Computed values

Compound  Method  Remark  Result
orthorhombic SrSn(111) deposited on cubic strontium titanate (110)  r²SCAN+rVV10  this method failed a lab check: work of separation  work of separation 1.39 J/m²
In0.4375Al0.5625As/In0.5625Ga0.4375As0.9375Sb0.0625 on InP(001)  HSE06 with spin–orbit coupling  -  electron barrier from the first layer into the second -0.634 eV; hole barrier from the first layer into the second -0.378 eV; calculated first layer's gap 1.528 eV; calculated second layer's gap 0.516 eV
Pna21 ZnCl2(010) on P-4m2 AlGaAs2(001) [zincblende (100)]  r²SCAN+rVV10  -  work of separation 0.69 J/m²; shortest distance across 2.14 Å; interface dipole 0.97 eV
rhombohedral yttrium oxyfluoride (0001)/monoclinic tantalum pentoxide (110) junction  r²SCAN+rVV10 with HSE06 band edges  -  valence offset (film less substrate) -0.38 eV; conduction offset (film less substrate) 1.60 eV